Q: What does AM05 give for CuAu2Co2Sb (P-6m2)?
A: The net magnetic moment μ is 0.30 μ_B/atom.